Compound  Symmetry  Functional  Single-crystal elastic constant C44 [GPa]  Voigt-Reuss-Hill Poisson ratio ν_VRH  Longitudinal wave velocity of the polycrystalline aggregate [km/s]  S-wave velocity of the polycrystalline material [km/s]  Debye temperature (elastic) [K]
TiFePd2  I4/mmm  SevenNet-l3i5 (machine-learned potential)  50.32  0.395  5.405  2.253  312.2